Relaxed structures from a DFT study of CH3O adsorbed on Ir(211) precovered with 1.6 (MeCp) per nm²

They can include metastable forms and reference structures, such as a clean host or a free molecule. Learned potentials proposed many of the starting structures, and made any amorphous part.

A slab (C19H24Ir120O), relaxed in rev-vdW-DF2 with the first 60 atoms held:
164
Lattice="13.643 0 0 -2.7286 13.3674 0 0 0 25" pbc="T T F"
Ir 6.822 0 6
Ir -0.273 1.337 6
Ir 6.276 2.674 6
Ir -0.819 4.01 6
Ir 5.73 5.347 6
Ir -1.364 6.684 6
Ir 5.184 8.02 6
Ir -1.91 9.357 6
Ir 4.639 10.694 6
Ir -2.456 12.031 6
Ir 2.183 0.446 6.788
Ir 8.732 1.782 6.788
Ir 1.637 3.119 6.788
Ir 8.186 4.456 6.788
Ir 1.091 5.792 6.788
Ir 7.64 7.129 6.788
Ir 0.546 8.466 6.788
Ir 7.094 9.803 6.788
Ir 0 11.139 6.788
Ir 6.549 12.476 6.788
Ir 11.187 0.891 7.575
Ir 4.093 2.228 7.575
Ir 10.642 3.565 7.575
Ir 3.547 4.901 7.575
Ir 10.096 6.238 7.575
Ir 3.002 7.575 7.575
Ir 9.55 8.912 7.575
Ir 2.456 10.248 7.575
Ir 9.004 11.585 7.575
Ir 1.91 12.922 7.575
Ir 0 0 8.363
Ir 6.549 1.337 8.363
Ir -0.546 2.674 8.363
Ir 6.003 4.01 8.363
Ir -1.091 5.347 8.363
Ir 5.457 6.684 8.363
Ir -1.637 8.02 8.363
Ir 4.912 9.357 8.363
Ir -2.183 10.694 8.363
Ir 4.366 12.031 8.363
Ir 9.004 0.446 9.151
Ir 1.91 1.782 9.151
Ir 8.459 3.119 9.151
Ir 1.364 4.456 9.151
Ir 7.913 5.792 9.151
Ir 0.819 7.129 9.151
Ir 7.367 8.466 9.151
Ir 0.273 9.803 9.151
Ir 6.822 11.139 9.151
Ir -0.273 12.476 9.151
Ir 4.366 0.891 9.938
Ir 10.914 2.228 9.938
Ir 3.82 3.565 9.938
Ir 10.369 4.901 9.938
Ir 3.274 6.238 9.938
Ir 9.823 7.575 9.938
Ir 2.729 8.912 9.938
Ir 9.277 10.248 9.938
Ir 2.183 11.585 9.938
Ir 8.732 12.922 9.938
Ir 13.346 1.327 10.732
Ir 6.252 2.659 10.724
Ir 12.798 4.005 10.72
Ir 5.7 5.341 10.718
Ir 12.252 6.673 10.711
Ir 5.155 8.022 10.712
Ir 11.708 9.361 10.716
Ir 4.615 10.695 10.725
Ir 11.164 12.031 10.722
Ir 4.073 13.364 10.73
Ir 2.168 0.434 11.48
Ir 8.716 1.765 11.476
Ir 1.621 3.105 11.453
Ir 8.156 4.442 11.456
Ir 1.063 5.78 11.451
Ir 7.606 7.123 11.454
Ir 0.512 8.466 11.456
Ir 7.063 9.809 11.455
Ir -0.031 11.146 11.48
Ir 6.53 12.483 11.478
Ir 9.549 8.922 12.247
Ir 11.192 0.887 12.29
Ir 4.101 2.227 12.33
Ir 10.652 3.552 12.279
Ir 3.55 4.896 12.294
Ir 10.095 6.256 12.272
Ir 3.001 7.558 12.274
Ir 2.466 10.262 12.273
Ir 9.018 11.59 12.323
Ir 1.912 12.927 12.286
Ir 0.011 0.008 13.137
Ir 6.557 1.336 13.133
Ir -0.543 2.672 13.133
Ir 6.002 4.009 13.097
Ir 12.545 5.345 13.141
Ir 5.451 6.69 13.097
Ir 11.999 8.009 13.119
Ir 4.905 9.357 13.149
Ir 11.456 10.701 13.126
Ir 4.373 12.034 13.128
Ir 1.879 1.805 13.768
Ir 8.423 3.15 13.76
Ir 1.305 4.453 13.752
Ir 7.88 5.801 13.783
Ir 0.788 7.123 13.772
Ir 7.313 8.451 13.769
Ir 0.245 9.76 13.758
Ir 6.805 11.094 13.769
Ir 8.948 0.44 13.911
Ir -0.327 12.455 13.915
Ir 10.263 4.921 14.496
Ir 9.756 7.527 14.532
Ir 2.629 8.879 14.486
Ir 9.204 10.209 14.536
Ir 2.106 11.514 14.549
Ir 4.291 0.875 14.566
Ir 10.825 2.262 14.553
Ir 3.751 3.577 14.595
Ir 3.202 6.26 14.587
Ir 8.653 12.883 14.571
H 6.894 5.611 15.809
C 9.147 0.502 16.088
O 9.8 8.922 16.104
H -1.789 9.374 16.146
C -0.106 12.465 16.095
C 3.274 0.418 16.393
C 9.747 1.847 16.371
C 0.973 11.463 16.376
C 7.528 12.904 16.4
H 8.148 0.294 16.49
H -1.104 12.272 16.505
C 4.681 0.214 16.641
C 11.152 1.701 16.648
C 2.963 4.081 16.555
C 2.664 5.543 16.556
C 11.476 0.259 16.678
H 9.139 2.688 16.708
C 4.403 3.941 16.658
C 4.986 5.26 16.7
C 3.931 6.238 16.663
H 0.743 10.452 16.718
C 2.225 12.126 16.66
H 2.697 1.257 16.784
C 6.417 5.554 16.834
C 11.022 9.129 16.828
H 7.326 11.899 16.777
H 2.241 3.355 16.93
H 1.712 5.94 16.91
H 4.937 3.064 17.021
H 4.073 7.265 16.998
H 4.339 11.877 17.041
H 13.578 0.254 17.119
H 5.335 0.914 17.166
H 11.77 2.44 17.163
H 6.607 6.532 17.298
H 3.359 10.432 17.35
H 10.056 12.039 17.323
H 6.961 4.758 17.363
H 11.258 8.204 17.377
C 3.37 11.529 17.427
H 10.866 9.953 17.542
C 9.927 13.122 17.452
H 3.305 11.808 18.495
H 9.798 13.335 18.529

A slab (C19H24Ir120O), relaxed in rev-vdW-DF2 with the first 60 atoms held:
164
Lattice="13.643 0 0 -2.7286 13.3674 0 0 0 25" pbc="T T F"
Ir 6.822 0 6
Ir -0.273 1.337 6
Ir 6.276 2.674 6
Ir -0.819 4.01 6
Ir 5.73 5.347 6
Ir -1.364 6.684 6
Ir 5.184 8.02 6
Ir -1.91 9.357 6
Ir 4.639 10.694 6
Ir -2.456 12.031 6
Ir 2.183 0.446 6.788
Ir 8.732 1.782 6.788
Ir 1.637 3.119 6.788
Ir 8.186 4.456 6.788
Ir 1.091 5.792 6.788
Ir 7.64 7.129 6.788
Ir 0.546 8.466 6.788
Ir 7.094 9.803 6.788
Ir 0 11.139 6.788
Ir 6.549 12.476 6.788
Ir 11.187 0.891 7.575
Ir 4.093 2.228 7.575
Ir 10.642 3.565 7.575
Ir 3.547 4.901 7.575
Ir 10.096 6.238 7.575
Ir 3.002 7.575 7.575
Ir 9.55 8.912 7.575
Ir 2.456 10.248 7.575
Ir 9.004 11.585 7.575
Ir 1.91 12.922 7.575
Ir 0 0 8.363
Ir 6.549 1.337 8.363
Ir -0.546 2.674 8.363
Ir 6.003 4.01 8.363
Ir -1.091 5.347 8.363
Ir 5.457 6.684 8.363
Ir -1.637 8.02 8.363
Ir 4.912 9.357 8.363
Ir -2.183 10.694 8.363
Ir 4.366 12.031 8.363
Ir 9.004 0.446 9.151
Ir 1.91 1.782 9.151
Ir 8.459 3.119 9.151
Ir 1.364 4.456 9.151
Ir 7.913 5.792 9.151
Ir 0.819 7.129 9.151
Ir 7.367 8.466 9.151
Ir 0.273 9.803 9.151
Ir 6.822 11.139 9.151
Ir -0.273 12.476 9.151
Ir 4.366 0.891 9.938
Ir 10.914 2.228 9.938
Ir 3.82 3.565 9.938
Ir 10.369 4.901 9.938
Ir 3.274 6.238 9.938
Ir 9.823 7.575 9.938
Ir 2.729 8.912 9.938
Ir 9.277 10.248 9.938
Ir 2.183 11.585 9.938
Ir 8.732 12.922 9.938
Ir 13.339 1.331 10.711
Ir 6.249 2.662 10.713
Ir 12.801 4.008 10.713
Ir 5.701 5.341 10.72
Ir 12.252 6.688 10.72
Ir 5.157 8.02 10.719
Ir 11.71 9.35 10.722
Ir 4.612 10.69 10.731
Ir 11.159 12.019 10.723
Ir 4.068 13.362 10.72
Ir 2.155 0.434 11.453
Ir 8.7 1.772 11.451
Ir 1.605 3.118 11.451
Ir 8.153 4.45 11.46
Ir 1.062 5.794 11.458
Ir 7.611 7.123 11.455
Ir 0.519 8.469 11.484
Ir 7.076 9.799 11.453
Ir -0.022 11.122 11.477
Ir 6.529 12.472 11.455
Ir 10.641 3.554 12.247
Ir 11.188 0.892 12.324
Ir 4.088 2.241 12.274
Ir 3.552 4.908 12.293
Ir 10.105 6.224 12.282
Ir 3.009 7.575 12.321
Ir 9.55 8.927 12.296
Ir 2.456 10.241 12.284
Ir 9.007 11.593 12.292
Ir 1.927 12.903 12.276
Ir 0 0.01 13.108
Ir 6.546 1.332 13.148
Ir 13.094 2.668 13.127
Ir 6.003 4.003 13.1
Ir 12.542 5.346 13.129
Ir 5.46 6.692 13.097
Ir -1.636 8.021 13.144
Ir 4.925 9.358 13.143
Ir -2.182 10.69 13.112
Ir 4.376 12.037 13.14
Ir 8.977 0.461 13.782
Ir 1.887 1.777 13.771
Ir 8.404 3.11 13.771
Ir 1.313 4.436 13.753
Ir 7.889 5.782 13.789
Ir 0.794 7.094 13.766
Ir 7.352 8.456 13.782
Ir 6.772 11.124 13.756
Ir -0.314 12.501 13.752
Ir 0.214 9.802 13.919
Ir 4.266 0.879 14.486
Ir 10.825 2.229 14.534
Ir 10.287 4.921 14.541
Ir 9.728 7.526 14.51
Ir 3.765 3.516 14.586
Ir 3.216 6.197 14.592
Ir 2.654 8.89 14.553
Ir 9.234 10.225 14.579
Ir 2.081 11.62 14.567
Ir 8.684 12.92 14.575
H 6.913 5.562 15.791
O 10.856 3.627 16.107
C 0.443 9.855 16.102
H -0.721 4.027 16.173
C 1.548 8.877 16.381
C 10.096 11.052 16.396
C 1.044 11.203 16.421
C 9.821 12.514 16.386
H -0.545 9.628 16.525
H -0.713 12.464 16.517
H 10.599 13.262 16.543
C 2.999 3.964 16.558
C 2.702 5.428 16.557
C 2.774 9.596 16.635
H 11.088 10.644 16.587
C 2.462 11.034 16.648
C 4.438 3.821 16.66
C 5.026 5.133 16.693
C 3.973 6.119 16.651
C 8.854 10.388 16.744
C 8.427 12.689 16.748
C 12.064 3.861 16.847
C 6.457 5.425 16.821
H 1.332 7.876 16.752
H 6.07 10.162 16.832
H 2.282 3.226 16.918
H 1.758 5.813 16.942
C 7.831 11.39 16.885
H 5.749 11.919 16.854
H 4.972 2.93 16.991
H 4.123 7.135 17.012
H 10.697 0.232 17.135
H 3.648 9.193 17.149
H 8.755 9.381 17.148
C 0.211 12.263 17.084
C 6.41 11.127 17.237
H 3.085 11.765 17.166
H 0.76 13.214 17.169
H 7.021 4.6 17.278
H 6.649 6.372 17.346
H 12.257 2.979 17.481
H 11.913 4.75 17.48
H -0.073 11.928 18.1
H 6.302 11.093 18.337

A slab (C19H24Ir120O), relaxed in rev-vdW-DF2 with the first 60 atoms held:
164
Lattice="13.643 0 0 -2.7286 13.3674 0 0 0 25" pbc="T T F"
Ir 6.822 0 6
Ir -0.273 1.337 6
Ir 6.276 2.674 6
Ir -0.819 4.01 6
Ir 5.73 5.347 6
Ir -1.364 6.684 6
Ir 5.184 8.02 6
Ir -1.91 9.357 6
Ir 4.639 10.694 6
Ir -2.456 12.031 6
Ir 2.183 0.446 6.788
Ir 8.732 1.782 6.788
Ir 1.637 3.119 6.788
Ir 8.186 4.456 6.788
Ir 1.091 5.792 6.788
Ir 7.64 7.129 6.788
Ir 0.546 8.466 6.788
Ir 7.094 9.803 6.788
Ir 0 11.139 6.788
Ir 6.549 12.476 6.788
Ir 11.187 0.891 7.575
Ir 4.093 2.228 7.575
Ir 10.642 3.565 7.575
Ir 3.547 4.901 7.575
Ir 10.096 6.238 7.575
Ir 3.002 7.575 7.575
Ir 9.55 8.912 7.575
Ir 2.456 10.248 7.575
Ir 9.004 11.585 7.575
Ir 1.91 12.922 7.575
Ir 0 0 8.363
Ir 6.549 1.337 8.363
Ir -0.546 2.674 8.363
Ir 6.003 4.01 8.363
Ir -1.091 5.347 8.363
Ir 5.457 6.684 8.363
Ir -1.637 8.02 8.363
Ir 4.912 9.357 8.363
Ir -2.183 10.694 8.363
Ir 4.366 12.031 8.363
Ir 9.004 0.446 9.151
Ir 1.91 1.782 9.151
Ir 8.459 3.119 9.151
Ir 1.364 4.456 9.151
Ir 7.913 5.792 9.151
Ir 0.819 7.129 9.151
Ir 7.367 8.466 9.151
Ir 0.273 9.803 9.151
Ir 6.822 11.139 9.151
Ir -0.273 12.476 9.151
Ir 4.366 0.891 9.938
Ir 10.914 2.228 9.938
Ir 3.82 3.565 9.938
Ir 10.369 4.901 9.938
Ir 3.274 6.238 9.938
Ir 9.823 7.575 9.938
Ir 2.729 8.912 9.938
Ir 9.277 10.248 9.938
Ir 2.183 11.585 9.938
Ir 8.732 12.922 9.938
Ir 13.342 1.332 10.719
Ir 6.244 2.675 10.716
Ir 12.797 4.007 10.719
Ir 5.702 5.343 10.718
Ir 12.262 6.682 10.714
Ir 5.157 8.021 10.732
Ir 11.708 9.352 10.725
Ir 4.621 10.684 10.723
Ir 11.158 12.025 10.726
Ir 4.071 13.356 10.724
Ir 2.163 0.437 11.448
Ir 8.152 4.451 11.449
Ir 8.702 1.769 11.458
Ir 1.607 3.116 11.458
Ir 1.06 5.8 11.482
Ir 7.613 7.133 11.451
Ir 0.522 8.453 11.483
Ir 7.076 9.809 11.479
Ir -0.017 11.128 11.456
Ir 6.529 12.458 11.478
Ir 11.199 0.881 12.281
Ir 4.095 2.195 12.292
Ir 10.642 3.585 12.282
Ir 3.549 4.919 12.279
Ir 10.098 6.249 12.252
Ir 3 7.585 12.283
Ir 9.565 8.912 12.321
Ir 2.465 10.251 12.321
Ir 9.005 11.58 12.286
Ir 1.918 12.916 12.274
Ir 0.003 0.006 13.135
Ir 6.551 1.351 13.096
Ir 13.086 2.666 13.13
Ir 12.542 5.347 13.121
Ir 5.456 6.685 13.135
Ir 12.003 8.023 13.12
Ir 4.923 9.355 13.14
Ir -2.177 10.707 13.136
Ir 4.372 12.025 13.107
Ir 5.996 4.011 13.151
Ir 8.973 0.472 13.76
Ir 1.878 1.776 13.772
Ir 8.431 3.127 13.774
Ir 1.328 4.418 13.76
Ir 7.854 5.771 13.765
Ir 7.351 8.423 13.764
Ir 0.233 9.827 13.765
Ir -0.324 12.482 13.754
Ir 0.763 7.103 13.908
Ir 6.766 11.134 13.921
Ir 10.804 2.246 14.501
Ir 3.714 3.55 14.484
Ir 10.293 4.856 14.547
Ir 9.745 7.528 14.535
Ir 4.319 0.935 14.65
Ir 3.2 6.186 14.555
Ir 2.631 8.907 14.556
Ir 9.206 10.207 14.555
Ir 2.12 11.614 14.564
Ir 8.644 12.952 14.557
O 10.243 6.246 16.136
C 0.964 7.112 16.089
C 7.004 11.169 16.106
H 6.88 0.918 16.177
C 5.909 0.434 16.275
C 2.101 6.176 16.396
C 1.535 8.468 16.363
C 8.118 10.202 16.398
C 2.999 12.335 16.367
C 7.612 12.512 16.391
H -0.03 6.873 16.487
H 6.014 10.947 16.524
C 3.686 0.103 16.642
C 2.944 8.361 16.644
C 1.581 12.116 16.591
C 9.023 12.36 16.642
C 4.72 1.109 16.738
C 3.307 6.926 16.666
H 0.896 9.289 16.688
C 9.348 10.917 16.658
H 3.804 11.682 16.711
H 1.92 5.168 16.776
H 8.303 5.851 16.843
H 7.916 9.196 16.77
H 7.013 13.349 16.752
H 2.651 0.272 16.936
H 5.424 3.118 17.02
H 5.432 6.93 17.005
H -2.169 10.844 16.983
H 9.651 13.097 17.145
C 9.321 6.055 17.216
H 3.537 9.106 17.181
H 1.16 11.284 17.157
H 3.67 2.901 17.311
H 4.65 5.364 17.308
H 10.643 9.301 17.274
C 4.663 2.436 17.427
C 4.524 6.45 17.402
C 10.553 10.391 17.383
H 9.667 5.204 17.823
H 9.312 6.969 17.834
H 4.854 2.309 18.509
H 4.445 6.705 18.476
H 10.491 10.638 18.459

A slab (C19H24Ir120O), relaxed in rev-vdW-DF2 with the first 60 atoms held:
164
Lattice="13.643 0 0 -2.7286 13.3674 0 0 0 25" pbc="T T F"
Ir 6.822 0 6
Ir -0.273 1.337 6
Ir 6.276 2.674 6
Ir -0.819 4.01 6
Ir 5.73 5.347 6
Ir -1.364 6.684 6
Ir 5.184 8.02 6
Ir -1.91 9.357 6
Ir 4.639 10.694 6
Ir -2.456 12.031 6
Ir 2.183 0.446 6.788
Ir 8.732 1.782 6.788
Ir 1.637 3.119 6.788
Ir 8.186 4.456 6.788
Ir 1.091 5.792 6.788
Ir 7.64 7.129 6.788
Ir 0.546 8.466 6.788
Ir 7.094 9.803 6.788
Ir 0 11.139 6.788
Ir 6.549 12.476 6.788
Ir 11.187 0.891 7.575
Ir 4.093 2.228 7.575
Ir 10.642 3.565 7.575
Ir 3.547 4.901 7.575
Ir 10.096 6.238 7.575
Ir 3.002 7.575 7.575
Ir 9.55 8.912 7.575
Ir 2.456 10.248 7.575
Ir 9.004 11.585 7.575
Ir 1.91 12.922 7.575
Ir 0 0 8.363
Ir 6.549 1.337 8.363
Ir -0.546 2.674 8.363
Ir 6.003 4.01 8.363
Ir -1.091 5.347 8.363
Ir 5.457 6.684 8.363
Ir -1.637 8.02 8.363
Ir 4.912 9.357 8.363
Ir -2.183 10.694 8.363
Ir 4.366 12.031 8.363
Ir 9.004 0.446 9.151
Ir 1.91 1.782 9.151
Ir 8.459 3.119 9.151
Ir 1.364 4.456 9.151
Ir 7.913 5.792 9.151
Ir 0.819 7.129 9.151
Ir 7.367 8.466 9.151
Ir 0.273 9.803 9.151
Ir 6.822 11.139 9.151
Ir -0.273 12.476 9.151
Ir 4.366 0.891 9.938
Ir 10.914 2.228 9.938
Ir 3.82 3.565 9.938
Ir 10.369 4.901 9.938
Ir 3.274 6.238 9.938
Ir 9.823 7.575 9.938
Ir 2.729 8.912 9.938
Ir 9.277 10.248 9.938
Ir 2.183 11.585 9.938
Ir 8.732 12.922 9.938
Ir 13.348 1.329 10.73
Ir 6.25 2.656 10.723
Ir 12.8 4.006 10.72
Ir 5.701 5.341 10.719
Ir 12.254 6.674 10.712
Ir 5.156 8.023 10.713
Ir 11.706 9.356 10.719
Ir 4.615 10.693 10.725
Ir 11.164 12.029 10.725
Ir 4.071 13.363 10.729
Ir 2.169 0.434 11.479
Ir 8.715 1.763 11.474
Ir 1.622 3.105 11.454
Ir 8.152 4.44 11.455
Ir 1.064 5.781 11.45
Ir 7.607 7.123 11.452
Ir 0.518 8.466 11.455
Ir 7.064 9.807 11.456
Ir -0.035 11.145 11.485
Ir 6.529 12.482 11.477
Ir 11.19 0.889 12.283
Ir 4.1 2.225 12.33
Ir 10.652 3.549 12.275
Ir 3.55 4.896 12.295
Ir 10.093 6.245 12.258
Ir 3.004 7.557 12.273
Ir 9.554 8.93 12.271
Ir 2.466 10.262 12.274
Ir 9.014 11.6 12.313
Ir 1.91 12.925 12.286
Ir 0.012 0.009 13.135
Ir 6.557 1.331 13.135
Ir -0.544 2.673 13.133
Ir 5.997 4.004 13.099
Ir 12.541 5.345 13.142
Ir 5.456 6.696 13.096
Ir -1.636 8.014 13.124
Ir 11.447 10.696 13.123
Ir 4.376 12.031 13.127
Ir 4.909 9.354 13.151
Ir 1.877 1.803 13.767
Ir 8.42 3.147 13.757
Ir 1.305 4.453 13.753
Ir 7.868 5.781 13.78
Ir 0.788 7.122 13.77
Ir 7.348 8.458 13.774
Ir 0.245 9.756 13.759
Ir 6.808 11.101 13.769
Ir 8.946 0.434 13.917
Ir -0.327 12.456 13.913
Ir 10.262 4.914 14.488
Ir 9.752 7.513 14.499
Ir 2.63 8.877 14.486
Ir 2.106 11.513 14.549
Ir 4.289 0.873 14.567
Ir 10.82 2.261 14.552
Ir 3.75 3.575 14.595
Ir 3.205 6.26 14.587
Ir 9.204 10.185 14.569
Ir 8.663 12.907 14.554
H 6.894 5.604 15.798
C 9.175 0.476 16.097
C -0.112 12.462 16.094
C 3.269 0.414 16.393
C 9.747 1.835 16.372
C 0.965 11.458 16.374
C 7.582 12.903 16.401
H 8.184 0.248 16.506
H 9.752 7.977 16.524
O 9.618 10.089 16.486
H -1.112 12.268 16.497
C 4.675 0.207 16.643
C 11.156 1.722 16.641
C 2.962 4.081 16.556
C 2.666 5.544 16.556
C 11.514 0.288 16.669
H 9.121 2.664 16.705
C 4.401 3.937 16.657
C 4.988 5.255 16.697
C 3.935 6.236 16.662
H 11.308 8.892 16.729
H 0.731 10.446 16.71
C 2.217 12.118 16.662
H 2.694 1.254 16.784
C 6.42 5.544 16.826
H 7.416 11.891 16.779
H 2.239 3.356 16.931
H 1.716 5.943 16.911
H 4.933 3.059 17.021
H 4.079 7.263 16.997
C 10.23 8.932 16.964
H 4.33 11.864 17.047
H -0.026 0.37 17.074
H 5.33 0.906 17.168
H 11.761 2.473 17.153
H 6.964 4.745 17.349
H 6.614 6.52 17.291
H 10.16 12.112 17.289
H 3.346 10.422 17.356
C 3.359 11.519 17.431
C 9.997 13.19 17.418
H 10.073 8.848 18.057
H 12.601 0.034 18.497
H 3.293 11.801 18.498
